Computed values

NiTh5O8 (space group #164) was studied in r²SCAN, where its density equals 9.93 g/cm3, its energy relative to the most stable decomposition products equals 105 meV atom⁻¹, its E_coh equals 7.62 eV/atom and its total DOS at the Fermi energy equals 0.20 per eV per atom.
Ta7O13N3 (space group #160) was studied in HSE06, where its computed band-gap energy equals 3.58 eV.
La3BiO2S4 (space group #11) (temperature: 300, carriers: electrons, doping: 19) was studied in phonons at Γ and the response to a field (r²SCAN+rVV10), where its static relative permittivity supplied to AMSET equals 17.8 and its effective polar optical phonon energy equals 39 meV.
Within PBEsol, TiTaW2C4 (space group #166) is found to have a shear modulus of 238 GPa and an E of 582 GPa.
Interstitial hydrogen (H_i) in cadmium metaarsenate (CdAs2O6) (space group #193) was studied in a hydrogen-like model (on r²SCAN+rVV10's band mass) (remark: a hydrogen-like estimate), where its Hi donor transition level below the CBM, calculated with DD-RSH-CAM equals 0.04 eV and its depth of the deepest CTL from the closest band edge (DD-RSH-CAM functional) equals 0.04 eV.
Ca3CdO4 (space group I4/mmm) was studied in r²SCAN, where its shear modulus equals 75 GPa and its E equals 186 GPa.
K2HgSe2 (space group #12) was studied in r²SCAN+rVV10, where its formation enthalpy equals -0.98 eV/atom.
Within r²SCAN, LiIr (space group P-6m2) is found to have a formation enthalpy of -0.26 eV/atom.